First-principles data

Fe₂AuCo₂NiGa₂ (P4̄m2) was studied in DFT-PBEsol, where its C13 equals 162.4 GPa, its C33 equals 250.4 GPa, its C44 equals 76.66 GPa, its largest local magnetic moment (spin contribution) equals 2.705 Bohr magnetons, its Poisson's ratio (Hill) equals 0.347 and its longitudinal sound velocity v_l (polycrystalline) equals 4.999 km s⁻¹.

Within DFT-PBEsol, K₂HgSiSe₄ (I4̄2m) is found to have a C13 of 10.05 GPa, a C33 of 71.65 GPa, a C44 of 7.26 GPa, a Poisson's ratio (Hill) of 0.296, a longitudinal sound velocity v_l (polycrystalline) of 2.831 km s⁻¹ and a transverse wave speed c_T in a polycrystalline solid of 1.524 km s⁻¹.

Mn₂Ir₄TlAl (P4/mmm) was studied in rVV10 (remark: not the ground state), where its C13 equals 156.3 GPa, its C33 equals 275.4 GPa, its C44 equals 80.50 GPa, its largest local magnetic moment (spin contribution) equals 3.727 Bohr magnetons, its m_L (most magnetic element) equals 0.083 Bohr magnetons and its Poisson's ratio (Hill) equals 0.312.

Within r2SCAN+D3(BJ), Sr2SI2 (R-3m) is found to have a C13 of 9.29 GPa, a C33 of 24.70 GPa, a C44 of 7.20 GPa and a Poisson's ratio (Hill) of 0.257.

Within vdW-DF-cx, Hf2Mn (I4/mmm) is found to have a C13 of 94.83 GPa, a C33 of 214.2 GPa, a C44 of 25.15 GPa, a Poisson's ratio (Hill) of 0.371, a longitudinal sound velocity v_l (polycrystalline) of 3.849 km s⁻¹ and a transverse wave speed c_T in a polycrystalline solid of 1.740 km s⁻¹.

MgAg2ZrSe4 (I-4) was studied in DFT-PBEsol, where its C13 equals 49.23 GPa, its C33 equals 62.43 GPa, its C44 equals 10.29 GPa, its Poisson's ratio (Hill) equals 0.423, its longitudinal sound velocity v_l (polycrystalline) equals 3.563 km s⁻¹ and its transverse wave speed c_T in a polycrystalline solid equals 1.304 km s⁻¹.

Within DFT (r2SCAN), MgCdSi2As4 (I-4) is found to have a C13 of 54.67 GPa, a C33 of 84.12 GPa, a C44 of 47.22 GPa, a Poisson's ratio (Hill) of 0.286, a longitudinal sound velocity v_l (polycrystalline) of 5.104 km s⁻¹ and a transverse wave speed c_T in a polycrystalline solid of 2.793 km s⁻¹.

ZnAt₂ (I4̄2d) was studied in HISS, where its C13 equals 7.89 GPa, its C33 equals 16.94 GPa, its C44 equals 9.72 GPa, its Poisson's ratio (Hill) equals 0.200, its longitudinal sound velocity v_l (polycrystalline) equals 1.504 km s⁻¹ and its transverse wave speed c_T in a polycrystalline solid equals 0.921 km s⁻¹.

In₂GaPAs₂ (I4̄m2) was studied in DFT (r2SCAN), where its C13 equals 49.27 GPa, its C33 equals 99.53 GPa, its C44 equals 46.25 GPa, its Poisson's ratio (Hill) equals 0.268, its Vickers hardness H_V from an empirical formula equals 5.411 GPa and its longitudinal sound velocity v_l (polycrystalline) equals 4.667 km s⁻¹.

PtNi₃Cu₂ (P3̄m1) was studied in DFT-PBEsol, where its C13 equals 133.2 GPa, its C33 equals 372.7 GPa, its C44 equals 69.08 GPa, its largest local magnetic moment (spin contribution) equals 0.453 Bohr magnetons, its Poisson's ratio (Hill) equals 0.322 and its longitudinal sound velocity v_l (polycrystalline) equals 5.215 km s⁻¹.

Within rev-vdW-DF2, RhTeBr (P3m1) is found to have a C13 of 19.21 GPa, a C33 of 26.92 GPa, a C44 of 10.50 GPa and a Poisson's ratio (Hill) of 0.289.

Fe₃GaIn₂ (P4/mmm) was studied in DFT-PBEsol, where its C13 equals 106.1 GPa, its C33 equals 148.6 GPa, its C44 equals 69.13 GPa and its Poisson's ratio (Hill) equals 0.348.

Within DFT (r2SCAN), Ba₂IrO₄ (I4/mmm) is found to have a C13 of 63.55 GPa, a C33 of 204.9 GPa, a C44 of 43.57 GPa, a Poisson's ratio (Hill) of 0.310, a longitudinal sound velocity v_l (polycrystalline) of 4.946 km s⁻¹ and a transverse wave speed c_T in a polycrystalline solid of 2.593 km s⁻¹.

CoAgAl (P3m1) was studied in DFT-PBEsol, where its C13 equals 80.53 GPa, its C33 equals 219.7 GPa, its C44 equals 44.25 GPa, its largest local magnetic moment (spin contribution) equals 1.837 Bohr magnetons, its Poisson's ratio (Hill) equals 0.340 and its longitudinal sound velocity v_l (polycrystalline) equals 5.024 km s⁻¹.

Na₂NbVS₄ (P6̄m2) was studied in DFT-PBEsol, where its C13 equals 38.16 GPa, its C33 equals 149.6 GPa, its C44 equals 44.50 GPa, its Poisson's ratio (Hill) equals 0.233, its longitudinal sound velocity v_l (polycrystalline) equals 6.240 km s⁻¹ and its transverse wave speed c_T in a polycrystalline solid equals 3.682 km s⁻¹.

L10 VRh was studied in DFT-PBEsol, where its C13 equals 187.5 GPa, its C33 equals 410.3 GPa, its C44 equals 134.4 GPa, its Poisson's ratio (Hill) equals 0.315, its longitudinal sound velocity v_l (polycrystalline) equals 6.466 km s⁻¹ and its transverse wave speed c_T in a polycrystalline solid equals 3.361 km s⁻¹.

CsZnCoH₆ (P312) was studied in DFT (LDA), where its C13 equals 19.18 GPa, its C33 equals 76.61 GPa, its C44 equals 8.16 GPa, its Poisson's ratio (Hill) equals 0.331, its longitudinal sound velocity v_l (polycrystalline) equals 3.961 km s⁻¹ and its transverse wave speed c_T in a polycrystalline solid equals 1.992 km s⁻¹.

Within DFT (r2SCAN), Cd₄ZnSTe₄ (R3m) is found to have a C13 of 29.76 GPa, a C33 of 77.84 GPa, a C44 of 13.58 GPa, a Poisson's ratio (Hill) of 0.339, a longitudinal sound velocity v_l (polycrystalline) of 3.450 km s⁻¹ and a transverse wave speed c_T in a polycrystalline solid of 1.701 km s⁻¹.

Within DFT-PBEsol, Zr₂CrAg (P4/mmm) is found to have a C13 of 107.8 GPa, a C33 of 139.3 GPa, a C44 of 22.93 GPa, a Poisson's ratio (Hill) of 0.401, a longitudinal sound velocity v_l (polycrystalline) of 4.489 km s⁻¹ and a transverse wave speed c_T in a polycrystalline solid of 1.822 km s⁻¹.

BaHfAs₂O₈ (P3̄m1) was studied in DFT (r2SCAN), where its C13 equals 26.19 GPa, its C33 equals 81.60 GPa, its C44 equals 41.40 GPa, its Poisson's ratio (Hill) equals 0.254, its longitudinal sound velocity v_l (polycrystalline) equals 4.861 km s⁻¹ and its transverse wave speed c_T in a polycrystalline solid equals 2.791 km s⁻¹.

SrLu₂HfO₆ (R3̄) (on the lattice of SrLa2HfO6) was studied in DFT-PBEsol, where its C13 equals 26.91 GPa, its C33 equals 163.7 GPa, its C44 equals 41.98 GPa, its Poisson's ratio (Hill) equals 0.230, its longitudinal sound velocity v_l (polycrystalline) equals 4.611 km s⁻¹ and its transverse wave speed c_T in a polycrystalline solid equals 2.729 km s⁻¹.

Within DFT-PBEsol, Mn₇CuO₈ (P4/mmm) (remark: not the ground state) is found to have a C13 of 106.4 GPa, a C33 of 93.52 GPa, a C44 of 43.31 GPa, a largest local magnetic moment (spin contribution) of 3.987 Bohr magnetons, a Poisson's ratio (Hill) of 0.370 and a longitudinal sound velocity v_l (polycrystalline) of 5.012 km s⁻¹.

UZnGa (P63/mmc) was studied in DFT-PBEsol, where its C13 equals 66.70 GPa, its C33 equals 166.0 GPa, its C44 equals 96.80 GPa, its largest local magnetic moment (spin contribution) equals 1.879 Bohr magnetons, its Poisson's ratio (Hill) equals 0.238 and its longitudinal sound velocity v_l (polycrystalline) equals 4.084 km s⁻¹.

Within DFT (r2SCAN), CaSrSTe (R3m) is found to have a C13 of 29.48 GPa, a C33 of 77.72 GPa, a C44 of 36.32 GPa, a Poisson's ratio (Hill) of 0.232, a longitudinal sound velocity v_l (polycrystalline) of 4.601 km s⁻¹ and a transverse wave speed c_T in a polycrystalline solid of 2.718 km s⁻¹.

Within DFT-PBEsol, AgTlO₂ (R3̄m) is found to have a C13 of 85.95 GPa, a C33 of 260.9 GPa, a C44 of 7.10 GPa and a Poisson's ratio (Hill) of 0.411.

MgScZr (I4mm) was studied in DFT (r2SCAN), where its C13 equals 47.74 GPa, its C33 equals 78.10 GPa, its C44 equals 55.71 GPa, its Poisson's ratio (Hill) equals 0.253, its longitudinal sound velocity v_l (polycrystalline) equals 5.347 km s⁻¹ and its transverse wave speed c_T in a polycrystalline solid equals 3.076 km s⁻¹.

Within vdW-DF, SrAu₂ (P6/mmm) is found to have a C13 of 32.61 GPa, a C33 of 51.16 GPa, a C44 of 18.98 GPa, a Poisson's ratio (Hill) of 0.365, a longitudinal sound velocity v_l (polycrystalline) of 2.706 km s⁻¹ and a transverse wave speed c_T in a polycrystalline solid of 1.248 km s⁻¹.

Within DFT-PBEsol, WN₂ (tungsten dinitride) (R3̄m) is found to have a C13 of 280.9 GPa, a C33 of 486.2 GPa, a C44 of 150.9 GPa, a Poisson's ratio (Hill) of 0.394, a longitudinal sound velocity v_l (polycrystalline) of 6.017 km s⁻¹ and a transverse wave speed c_T in a polycrystalline solid of 2.513 km s⁻¹.

Within DFT-PBEsol, NbRuGe (P6̄m2) is found to have a C13 of 100.6 GPa, a C33 of 392.6 GPa, a C44 of 69.88 GPa, a Poisson's ratio (Hill) of 0.319, a longitudinal sound velocity v_l (polycrystalline) of 6.005 km s⁻¹ and a transverse wave speed c_T in a polycrystalline solid of 3.094 km s⁻¹.

GaBN2 (P-4m2) was studied in DFT (r2SCAN), where its C13 equals 176.7 GPa, its C33 equals 525.9 GPa, its C44 equals 212.8 GPa, its Poisson's ratio (Hill) equals 0.222, its Vickers hardness H_V from an empirical formula equals 27.61 GPa and its longitudinal sound velocity v_l (polycrystalline) equals 9.784 km s⁻¹.

Within DFT-PBEsol, LiVPt₂ (P4/mmm) is found to have a C13 of 88.75 GPa, a C44 of 107.0 GPa, a transverse wave speed c_T in a polycrystalline solid of 2.486 km s⁻¹ and a θ_D from elastic constants of 345.7 K.

Within DFT (r2SCAN), AgCdSbS₄ (I4̄) (on the lattice of AgCdPS4) is found to have a C13 of 35.06 GPa, a C33 of 38.35 GPa, a C44 of 15.74 GPa, a Poisson's ratio (Hill) of 0.393, a longitudinal sound velocity v_l (polycrystalline) of 3.227 km s⁻¹ and a transverse wave speed c_T in a polycrystalline solid of 1.354 km s⁻¹.